Calculations on Hf_C in 4H-silicon carbide (4H polytype, hexagonal (h) C site, neutral, Hf relaxed off the site, like an interstitial beside a vacancy, 1e20 defects/cm³, averaged over directions) with r2SCAN + T-matrix and Boltzmann transport (remark: this method missed its lab check) yield a lattice thermal conductivity at 300 K with a boundary scattering length of 20 nm of 21.0 W/(m·K), a lattice thermal conductivity at 300 K with a boundary scattering length of 100 nm of 38.2 W/(m·K) and a lattice thermal conductivity at 300 K with a boundary scattering length of 1000 nm of 54.5 W/(m·K).